DFT results

bare anatase TiO2(101), Cl atom (bonded to Cl, and to Ti of the surface) of intact adsorbed Cl2, coverage 0.86 per nm²
functional: r2SCAN ΔSCF on r2SCAN+rVV10 geometries
remark: not checked against measurements; less sure, as electrons probably drifted into a level that the hole pulls down
ΔBE(Cl 2p3/2) vs. Cl bonded to Cl in Cl2(g): -1.22 eV
ΔBE_final-state(Cl 2p3/2) relative to Cl bonded to Cl in Cl2(g): -2.16 eV

gaseous NbF4(OtBu), name: (tert-butoxo)tetrafluoroniobium
functional: ωB97M-V//ωB97X-D3(BJ)
energy change of the cation on relaxation from the neutral geometry (cation consists of weakly bound fragments): -2.07 eV
anion relaxation energy (E_relaxed − E_neutral geometry): -0.94 eV

HCO on Me-amd-precovered Ir(111) (2.5 Me-amd/nm²), 1.61 nm² cell, Me-amd: N,N'-dimethylacetamidinate
functional: rev-vdW-DF2
remark: this method missed its lab check on clean surfaces
formation energy E_f with respect to gaseous CH4, H2O and H2: 1.15 eV

clean AlN(10-10), ordered monolayer of the phosphonic acid C4H11O3P (R-PO(OH)2 → RPO3H* + H*, R = butyl, H* on a surface anion)
functional: rev-vdW-DF2
remark: this kind of calculation missed its lab check; at one density or more, protons moved, so the layer isn't quite the equation's product; at one density or more, the molecules pull a cation off the surface, and may etch it
surface density that minimises the energy per adsorbed molecule (2.59, 3.24 and 4.32 compared): 3.24 molecules/nm²

zinc-blende gallium(III) arsenide [F-43m], Sb incorporated on the Ga sublattice (Sb_{Ga}), overall spin moment 0 μB when the defect charge is +2, 1 μB when it is +1
functional: r2SCAN + one-dimensional multiphonon theory with HSE06 coupling
remark: other routes probably dominate; such values missed their lab check badly, and real capture can be far faster
direct nonradiative multiphonon hole capture cross section at T = 300 K, initial charge state +1: 2.3e-19 cm²

divanadium nitride (V2N) [P-31m], Ge diffusion by exchange with a vacancy, replacing vanadium, with a vanadium-site vacancy as its partner
functional: optB86b-vdW on r2SCAN geometries
remark: not checked against measurements; the host rearranges differently round the pair and the lone vacancy
binding energy of the solute–vacancy pair (positive values mean binding): 1.07 eV

amorphous In-Zn oxide (In:Zn = 1:5), Zn atom (bonded to 4 O; 2.50 Å from the defect) at interstitial H (charge +1; as a hydroxyl; nearest metals In at 2.5 Å, Zn at 2.5 Å, Zn at 2.6 Å, Zn at 2.8 Å and Zn at 2.8 Å)
functional: HSE06 on r2SCAN geometries
remark: such values missed their lab check; a learned potential made the glass; includes a lasting rearrangement of the glass; the sign means little, as η is near 1
⁶⁷Zn NMR quadrupolar coupling parameter C_Q: -25.8 MHz

CHCHCHCHCHCO* → CHCHCHCHCH* + CO* on Rh(100)
functional: harmonic transition-state theory on r2SCAN+rVV10//rev-vdW-DF2
remark: the same calculation in rev-vdW-DF2 missed its lab check on barriers
log10 of the forward rate coefficient in s⁻¹ at 200 °C: 5.1
log10 of the forward rate coefficient in s⁻¹ at 300 °C: 6.6
log10 of the forward rate coefficient in s⁻¹ at 400 °C: 7.7
log10 kb (s⁻¹ per site, unit coverages) at 300 °C: 1.1

the reaction Ni(dmap)2* → Ni(dmap)* + dmap* on Al/Ni-terminated NiAl(110) precovered with 12.2 Al per nm², 1.64 nm² cell, dmap: 1-dimethylamino-2-propoxide
functional: harmonic transition-state theory on optB88-vdW//rev-vdW-DF2
remark: the same calculation in rev-vdW-DF2 missed its lab check on clean surfaces' barriers; the saddle is mainly another motion than the bond's breaking; may be too fast, as any rise to the separated fragments isn't counted; DFT didn't follow the whole path; further bonds break past the saddle
log10 of the forward rate coefficient in s⁻¹ at 200 °C: 11.8
log10 of the forward rate coefficient in s⁻¹ at 300 °C: 12.0
log10 of the forward rate coefficient in s⁻¹ at 400 °C: 12.2
log10 of the reaction probability per gas-surface collision at 300 °C: 0.0

amorphous InGaZnO_x (In/Ga/Zn molar ratio 2/3/1), O atom (bonded to 1 In and 2 Ga; 2.73 Å from the defect) (the higher in coupling of 2 such) at an O vacancy holding two H (charge +2; as one H on metal and a hydroxyl; the missing O was bonded to 1 In, 2 Ga and 1 Zn; nearest metals Ga at 1.8 Å, Ga at 2.3 Å, In at 2.4 Å, Zn at 2.8 Å and Ga at 3.4 Å)
functional: r2SCAN
remark: such values missed their lab check; a learned potential made the glass
NQCC C_Q for ¹⁷O: 4.21 MHz
η (EFG): 0.50

rutile SnO2 [P42/mnm], C on O's site, net spin 0 μB at charge +4 and 1 μB at charge +3, in a metastable form at charge +3
functional: r2SCAN
remark: it has rearranged away from the named sites; one charge is never the lowest (negative U); the same atoms are lower as another defect
ΔQ (+4/+3): 2.56 amu^½ Å
maximum displacement of any atom between the q = +4 and q = +3 geometries: 0.14 Å

O vacancy with 2 added H atoms near the amorphous La2O3/amorphous SiO2 interface, 0.5 Å into the a-La2O3 from interface 1
functional: HSE06
remark: one site in one model; includes a wider rearrangement of the stack; its depth differs with its charge; this method missed its lab check
Fermi level above the amorphous La2O3 VBM at which charge states +2 and 0 have equal formation energy: 3.27 eV